Computed values

Calculations on the reaction O-SiMe2(NMe2)* + O3 → O-SiMe2(NMeCH2-OOOH)* (oxidant's insertion; following O-H* + SiMe2(NMe2)2 → O-SiMe2(NMe2)* + HNMe2; the grafted Si is bonded to one O of the surface) on alpha-cristobalite SiO2 (101) surface, single silanol coverage 4.9 /nm² (1.63 nm² cell) with rev-vdW-DF2//r²SCAN+rVV10 (remark: not checked against measurements; the surface has already gained unpaired spins) yield an adsorption energy before reaction (negative if bound) of -0.37 eV. With r²SCAN+rVV10, we obtain for the reaction Si-H* + HfBr4 → Si-HfBr3* + HBr (ligand exchange on a hydrogen-ended surface) on dimerized Si(100)-(2×1), θ(H) = 1 ML, one H on every dimer atom (1.18 nm² cell) (remark: not checked against measurements) an adsorption energy before reaction (negative if bound) of -0.46 eV, a reaction energy (from the separated reactants to the separated products) of 1.41 eV, a reaction energy (from the separated reactants to the adsorbed products, before desorption) of 1.02 eV and a desorption energy of the gaseous product of 0.39 eV.